Within DFT-r2SCAN, yttrium hafnium nitride (Y<sub>12</sub>Hf<sub>15</sub>N<sub>28</sub>) [R-3m, rhombohedral] is found to have a ⟨γ⟩_Wulff of 1.02 J m-2, a percentage of total facet area from the dominant form in the equilibrium morphology of 69 %, a Wulff shape flatness of 4.12, an elongation of the Wulff shape of 1, a Wulff shape sphericity Ψ of 0.64 and a ΔE<sub>f</sub> (5 nm particle) of -1.798 eV per atom. Within r2SCAN+rVV10, Ba<sub>3</sub>Ag<sub>2</sub>O<sub>4</sub>Br<sub>2</sub> [I4/mmm, tetragonal] is found to have a ⟨γ⟩_Wulff of 0.47 J m-2, a percentage of total facet area from the dominant form in the equilibrium morphology of 62 %, a Wulff shape flatness of 3.42, an elongation of the Wulff shape of 1, a Wulff shape sphericity Ψ of 0.73 and a ΔE<sub>f</sub> (5 nm particle) of -1.861 eV per atom.